Computed values

[RPBE//rev-vdW-DF2] reaction Co(Me-amd)2* → Co(CH3NC(CH3)NCH2)(Me-amd)* + H* on Co/Si-terminated CoSi(100) precovered with 20.5 Co per nm², 1.56 nm² cell, Me-amd: N,N'-dimethylacetamidinate (remark: may include the slab's own magnetism): activation barrier relative to the adsorbed reactant = 1.07 eV, ETS relative to the gas-phase reactant = -1.60 eV
[rev-vdW-DF2] Si2H6 adsorbed on Si-terminated NiSi2(111) precovered with 15.6 Ni per nm², 1.15 nm² cell (remark: this method missed its lab check on clean surfaces; the surface itself rearranges; an adsorbate has partly split): energy of adsorption (negative = exothermic) = -2.71 eV
[rev-vdW-DF2] α-cristobalite SiO2(101) with 4.9 single silanols per nm², band of the Si-O stretch of OH bonded to Si (mixed with the motion of the slab's own bonds; the lower in wavenumber of 2 such; 3 modes per cell) at the reacting site after the step O-SiMe3* + MoO2Cl2 → O-MoO2Cl* + SiMe3Cl (earlier: SiMe3(NMe2) binds at O-H and loses NMe2 as HNMe2), 1.6 nm² cell (remark: not checked against measurements; the product may have lower forms): integrated IR absorption intensity per cell, polarised along the surface normal = 170 km/mol
[r2SCAN meta-GGA] amorphous In-Zn oxide (In:Zn = 2:1), In atom (bonded to 6 O; 3.34 Å from the defect) at interstitial H (charge -1; as a hydroxyl; nearest metals In at 2.4 Å, In at 2.7 Å, In at 2.7 Å, In at 3.3 Å and In at 3.4 Å) (remark: such values missed their lab check, which had only other elements; a learned potential made the glass; it may ionize in a larger cell; metals trap two of the electrons, and in HSE06 such forms are almost never as stable as charge +1): ¹¹⁵In quadrupolar coupling constant C_Q = 213 MHz, asymmetry parameter of the nuclear quadrupole interaction = 0.49
[r2SCAN meta-GGA] amorphous In-Zn oxide (In:Zn = 5:1), O atom (bonded to 3 In and 1 Zn; to 3 In without the defect; 2.70 Å from the defect) at an O vacancy (charge +2; the missing O was bonded to 2 In and 2 Zn; nearest metals Zn at 2.3 Å, In at 2.4 Å, In at 2.4 Å, Zn at 2.7 Å and In at 3.8 Å) (remark: such values missed their lab check; a learned potential made the glass): NQCC C_Q for ¹⁷O = -2.39 MHz, asymmetry parameter of the nuclear quadrupole interaction = 0.23
[HSE06 hybrid DFT] hafnium oxide (HfO₂) (space group Pca2₁), (Hᵢ + Sc_Hf) complex, charge -1, spin 1/2, about C1 symmetry, nucleus: Hf with 7 O at 2.03 to 2.27 Å, 4.71 Å from the atom with the most spin (remark: hardly checked against measurements for such a metal; this charge is never the stable one; the electron may be partly the host's own; the orbital term is left out, and may be large; the isotropic part lacks core polarization): ¹⁷⁷Hf Fermi contact hyperfine interaction = 20.7 MHz, axial part (A∥ − A_iso)/2 of the ¹⁷⁷Hf hyperfine tensor = 0.60 MHz
[r2SCAN meta-GGA] wurtzite aluminum nitride, Pd_Al, M_tot = 3 μ_B at q = 0, M_tot = 2 μ_B at q = -1 (remark: such energies were too low in their lab check): vertical photoluminescence energy for electron capture at charge 0 = 2.24 eV, vertical photoionization energy for electron emission from charge state -1 = 3.32 eV, vertical emission energy for recombination of a valence band hole with the defect in charge state -1 = 1.59 eV, vertical photoionization energy for hole emission from charge state 0 = 2.67 eV
[HSE06-D3(BJ)//r2SCAN+rVV10] anatase TiO₂(101), fluorinated, with 5.2 terminal F and 5.2 bridging F nm⁻², etch step *TiF + *O + HF(g) + HF(g) → *TiF-F + *O-H + HF(g), where F is shared with Ti (HF splitting its H-F bond over TiF and O, with a second HF as the proton's relay), at a site with one Ti that starts bonded to O at 1.86, O at 1.93, O at 1.93, O at 1.96, O at 2.00 and F at 1.98 Å, 1.16 nm² cell: theoretical energy gap Eg of the thin slab with its surface states prior to the reaction = 4.07 eV, pre-reaction highest occupied energy level of the slab with respect to vacuum = -10.55 eV, vacuum-aligned LUMO level of the starting slab = -6.48 eV, theoretical HOMO–LUMO gap of the thin slab after the step (including surface states, any gaseous product removed) = 4.08 eV, E_HOMO − E_vac of the slab (after the step, any gaseous product desorbed) = -10.43 eV, vacuum-referenced energy of the slab's lowest unoccupied state after reaction and desorption of any volatile product = -6.35 eV
[optB88-vdW//rev-vdW-DF2] reaction Rh(C2H4)2(acac)* → Rh(C2H4)2* + acac* on Rh(111) precovered with 10.2 Si per nm², 1.57 nm² cell, acac: acetylacetonate (remark: the same calculation in rev-vdW-DF2 missed its lab check on clean surfaces' barriers; the surface itself rearranges; a bond is so stretched that an adsorbate may be little more than its pieces; an adsorbed state may be short-lived; the saddle has no imaginary mode on a rigid slab): activation barrier relative to the adsorbed reactant = 0.06 eV
[r2SCAN+rVV10] CoAl(001)/KNbO₃(001)/CoAl(001) capacitor (P4mm film, Co-terminated electrodes) under short-circuit boundary conditions, 16 cation planes thick, ending in NbO2 below and KO above, CsCl-type CoAl strained to fit the film, abrupt single-domain model, polarized toward the top interface, reached by spontaneous reversal from the opposite polarity (remark: not checked against measurements): mid-film ε⊥ (vs. bulk clamped to the film's in-plane lattice) = -0.6 %, mean bulk cation–anion polar displacement along the out-of-plane direction = 0.14 Å
[RPBE on rescaled rev-vdW-DF2 geometries] O diffusing outward at the Ni(111) surface in the ferromagnetic state, θ_O = 4.2 nm⁻² (2 atoms/cell), least-bound atom, IS: lowest minimum at depth 2.15–4.3 Å, FS: lowest subsurface minimum at depth ≤ 2.15 Å, rest of the adlayer still adsorbed (remark: not checked against measurements; not the effective barrier, as the route passes a lower minimum that would trap the atom): energy of the saddle point relative to the starting site, without zero-point energy = 0.92 eV
[LAK on r2SCAN geometries] amorphous In-Ga-Zn oxide (In:Ga:Zn = 3:2:1), O atom (bonded to 2 Ga and 1 Zn; 2.70 Å from the defect) at interstitial H (charge -1; as H on metal; nearest metals Ga at 1.7 Å, Ga at 1.9 Å, Ga at 2.8 Å, Ga at 2.9 Å and In at 3.3 Å) (remark: such values missed their lab check; a learned potential made the glass; usually not the lowest form at this charge): NQCC C_Q for ¹⁷O = 5.27 MHz